{"compound": "Cr1 In1 O7 Zn4", "space_group": "P63/mmc", "method": "PBE+U", "formation enthalpy [eV per atom]": -1.87}
{"compound": "Hf1 S2", "system": "freestanding sheet, +0.75% biaxial strain in its plane", "method": "HSE06 hybrid DFT", "ionization potential (IP) [eV]": 6.96}
{"compound": "S2 Sb2 Te1", "space_group": "I4/mmm", "method": "PET-MAD-S 1.6 (machine-learned potential)", "volume per atom [Å^3/atom]": 25.6}
{"compound": "weberite-type Na2CuCrF7", "space_group": "Imma", "method": "PBE+U", "formation enthalpy [eV per atom]": -2.73}